LAK + Boltzmann transport with a constant mean free path gives rock-salt ZrC (r2SCAN-relaxed structure) (remark: the same calculation in r2SCAN missed its lab check; the mean Hall coefficient's sign depends on the scattering that is assumed) an ordinary Hall coefficient for ω_cτ ≪ 1 at 295 K (R_H < 0 for electrons) of -7.13 ×10⁻¹⁰ m³/C.
RPBE-D3//r²SCAN+rVV10 gives pyridine adsorbed on bare Si(100), with buckled dimers (p(2×2)) (adsorbed as the whole molecule, 0.85 per square nanometre) (remark: the same calculation in r2SCAN+rVV10 missed its lab check) an electronic adsorption energy ΔE_ads, exothermic negative of -1.63 eV.
r²SCAN ΔSCF on r²SCAN+rVV10 geometries predicts that a Cl atom (bonded to Si; one of 3 alike) of gaseous trichloro(methyl)silane (SiMeCl3) (isolated molecular species) has a Cl 2p3/2 binding energy (referenced to the vacuum level, calibrated to one measured line) of 206.28 eV, a Cl 2p3/2 binding energy shift relative to Cl bonded to H in gas-phase HCl of -1.11 eV, an initial-state contribution to the Cl 2p3/2 core-level shift relative to Cl bonded to H in gas-phase HCl of -0.01 eV and a core-hole screening part of the Cl 2p3/2 CLS relative to Cl bonded to H in an isolated HCl molecule of -1.10 eV.
transition-state theory on rev-vdW-DF2//r²SCAN+rVV10 predicts that the ligand transfer F* + TiCl4 → Cl* + TiFCl3, which hands Cl to a top Hf atom (originally bonded to 6 F) on HfF4(100) slab (1.52 nm² surface cell) (remark: r2SCAN+rVV10 missed its lab check on barriers; a higher saddle may lie on the way; a lower path may exist; the products lie above the transition state; the saddle may be that of another motion) has a log10 of the rate of passing over the activation barrier in s⁻¹ per available site, gas reactant at 1 Torr, 150 °C of 2.0, a log10 of the rate of passing over the activation barrier in s⁻¹ per available site, gas reactant at 1 Torr, 250 °C of 1.6, a log10 of the rate of passing over the activation barrier in s⁻¹ per available site, gas reactant at 1 Torr, 350 °C of 1.4, a log10(k/s⁻¹) from the adsorbed state at 150 °C of 8.8, a log10(k/s⁻¹) from the adsorbed state at 250 °C of 9.6 and a log10(k/s⁻¹) from the adsorbed state at 350 °C of 10.1.